Experimentally, Sb2Se3 (phase not stated) has a band gap of 1.2 eV (direct, approximate value). According to DFT-HSE06, rhombohedral Sb2Se3 (remark: without spin-orbit coupling) has a calculated band gap of 0.16 eV.
According to the study of a defect (r²SCAN+rVV10, against HSE06's band edges), Na at the Rh position in RhSe2Cl7 in P21/c, no. 14 has a defect formation energy at mid-gap under the most favorable growth conditions of 1.43 eV.
At the DFT-r2SCAN level, double perovskite Sr2CdWO6 in P21/c, no. 14 shows a G-modulus of 55 GPa and an elastic modulus (E) of 146 GPa.
At the DFT-r2SCAN level, Rh4ZnAl3 in Pmmm, no. 47 shows a ΔEf of -1.03 eV atom⁻¹.
At the r²SCAN+rVV10 level, the AgCuIn2Sn2S8 (001) surface in Imm2, no. 44 shows an E_surf of 0.57 J/m2.
At the DFT-r2SCAN level, the (201) surface of Nd2PtO4 in Cmce shows an E_surf of 1.38 J/m2.
According to DFT-r2SCAN, the (001) surface of BaZnIn in C2/m has a WF of 2.15 eV.
At the DFT-r2SCAN level, a neutral Fe-site vacancy in Fe2CoPt5 in P4/mmm, no. 123 (under iron-rich conditions) shows a formation energy E_f of 1.56 eV.
According to r²SCAN+rVV10, PbNbSe2 in P63/mmc, no. 194 has a ρ_calc of 7.84 g/cc, an E_hull (compound itself excluded from the hull) of -18 meV per atom, a cohesive energy of 4.66 eV atom⁻¹ and a density of states at the Fermi energy of 0.45 per eV per atom.
According to DFT-r2SCAN, a neutral Ba-site vacancy in mazorite (Ba3(PO4)2) (remark: unsure) has a M_tot(with vacancy) − M_tot(pristine) of 0.00 Bohr magnetons.
At the DFT-r2SCAN level, Hf2CoSi2 in C2/m, no. 12 (anion: Si) shows a ΔE_rxn for hydrolytic decomposition yielding SiH4 of -2.01 eV per H₂O.
At the DFT-r2SCAN level, the Co5Ga3 (221) surface in Cmmm, no. 65 shows an E_surf of 1.82 J/m2.